{"compound": "Al3Sc", "space_group": "Pm-3m, cubic", "system": "free-standing 3.07 nm thick (111) film, number of atomic layers N = 13", "method": "PBEsol on rescaled r²SCAN geometries", "remark": "not checked against measurements", "excess energy over the bulk crystal (0 K) [eV/atom]": 0.096, "excess energy per nominal surface area (0 K) [J/m²]": 1.39}